We ran HSE06 on interstitial C near the interface of SiO2 with the polar 4H-SiC faces, (0001) and (000-1) (2.4 Å into the 4H-SiC from interface 2, the C face, (000-1), of 4H-SiC against SiO2, bonded to 2 C at charge +2, bonded to 2 C + 2 Si at charge -2) (remark: one site in one model; one charge is only metastable; this method missed its lab check) and found that its E_vert(-1 → -2) − EV in 4H-SiC is 3.92 eV, its relaxation energy after the vertical transition from charge -1 to -2 is 0.65 eV, its E_vert(-2 → -1) − EV in 4H-SiC is 2.63 eV, its relaxation energy after the vertical transition from charge -2 to -1 is 0.64 eV and its configuration-coordinate difference ΔQ between the -1 and -2 charge states is 1.3 amu^½ Å.